{"compound": "Cu3Ir", "space_group": "I4/mmm", "method": "LDA", "electronic DOS in a window of about ±0.2 eV centered on the Fermi energy [states/eV per atom]": 0.792, "mean Fermi speed [10⁵ m/s]": 2.409}
{"compound": "ZrVCN", "space_group": "R3m", "method": "PBEsol", "electronic DOS in a window of about ±0.2 eV centered on the Fermi energy [states/eV per atom]": 0.438, "mean Fermi speed [10⁵ m/s]": 4.093, "shear modulus (VRH average) [GPa]": 182.3, "aggregate Young's modulus Y (VRH) [GPa]": 448.8, "elastic tensor component C11 [GPa]": 504.5, "elastic tensor component C12 [GPa]": 152.5}
{"compound": "ordered Hg0.8Cd0.2S0.6Se0.4", "space_group": "I4mm", "method": "optB88-vdW", "electronic DOS in a window of about ±0.2 eV centered on the Fermi energy [states/eV per atom]": 0.438}
{"compound": "AgCo3Mo2", "space_group": "P-6m2", "method": "PBEsol", "electronic DOS in a window of about ±0.2 eV centered on the Fermi energy [states/eV per atom]": 0.975, "spin polarization near the Fermi level [%]": -4.82, "shear modulus (VRH average) [GPa]": 67.76, "aggregate Young's modulus Y (VRH) [GPa]": 183.8, "elastic tensor component C11 [GPa]": 311.0, "elastic tensor component C12 [GPa]": 209.7}
{"compound": "Pd3Pt2", "space_group": "I4/mmm", "system": "+1% biaxial strain in the (110) plane", "method": "r2SCAN", "electronic DOS in a window of about ±0.2 eV centered on the Fermi energy [states/eV per atom]": 1.844, "strain energy [meV atom⁻¹]": 1.434, "mean in-plane stress σ∥ (positive = tensile) [GPa]": 1.437}
{"compound": "CsCl-type CdY", "method": "BLYP", "electronic DOS in a window of about ±0.2 eV centered on the Fermi energy [states/eV per atom]": 1.200, "mean Fermi speed [10⁵ m/s]": 2.975, "unscreened plasma energy averaged over polarisation directions [eV]": 3.856, "direction-averaged resistivity scaling figure of merit (ρ0λ) [10⁻¹⁶ Ω m²]": 12.37}
{"compound": "SnAlV6", "space_group": "Amm2", "method": "TM", "electronic DOS in a window of about ±0.2 eV centered on the Fermi energy [states/eV per atom]": 0.815}
{"compound": "Mo2YSi2C", "space_group": "P4/mmm", "method": "SCAN+rVV10", "electronic DOS in a window of about ±0.2 eV centered on the Fermi energy [states/eV per atom]": 0.454}
{"compound": "InZn3Zr4", "space_group": "P4/mmm", "method": "HSE06", "electronic DOS in a window of about ±0.2 eV centered on the Fermi energy [states/eV per atom]": 0.611}
{"compound": "Y2GeC", "space_group": "R-3m", "system": "on the lattice of Y2SnC", "method": "r2SCAN+SOC", "electronic DOS in a window of about ±0.2 eV centered on the Fermi energy [states/eV per atom]": 0.236, "mean Fermi speed [10⁵ m/s]": 7.138}
{"compound": "Cd4Pd2GaAl", "space_group": "P-6m2", "system": "on the lattice of Mg4Pd2GaAl", "method": "optB86b-vdW", "electronic DOS in a window of about ±0.2 eV centered on the Fermi energy [states/eV per atom]": 0.231}
{"compound": "ZnCo2Cr", "space_group": "Fm-3m", "method": "TM", "electronic DOS in a window of about ±0.2 eV centered on the Fermi energy [states/eV per atom]": 1.082, "mean Fermi speed [10⁵ m/s]": 1.359, "spin polarization near the Fermi level [%]": 83.23, "largest atomic spin magnetic moment [μB]": 0.827}
{"compound": "Ru2C", "space_group": "Pnnm", "method": "PBEsol", "electronic DOS in a window of about ±0.2 eV centered on the Fermi energy [states/eV per atom]": 1.020}
{"compound": "GaCuPdIr", "space_group": "F-43m", "method": "MS0", "electronic DOS in a window of about ±0.2 eV centered on the Fermi energy [states/eV per atom]": 0.363, "mean Fermi speed [10⁵ m/s]": 5.571}
{"compound": "RuCr4", "space_group": "I4/m", "system": "+2% biaxial strain in the (001) plane", "method": "PBEsol", "electronic DOS in a window of about ±0.2 eV centered on the Fermi energy [states/eV per atom]": 1.165, "strain energy [meV atom⁻¹]": 14.46, "mean in-plane stress σ∥ (positive = tensile) [GPa]": 9.665}
{"compound": "ZnPt2Ru", "space_group": "P4/mmm", "method": "HSE12s", "electronic DOS in a window of about ±0.2 eV centered on the Fermi energy [states/eV per atom]": 0.614, "mean Fermi speed [10⁵ m/s]": 5.099}